DFT-r2SCAN run on cubic diamond (carbon), Mo substitutional (Mo_C), charge state -1, 1 unpaired electron (remark: rough, as its electronic state depends on the k-points) finished: displacement of Mo from the lattice site = 0.01 Å
DFT-r2SCAN run on rutile tin(IV) oxide (space group No. 136), Mo incorporated on the Sn sublattice (Mo_Sn), in the q = +2 charge state finished: displacement of Mo from the lattice site = 0.00 Å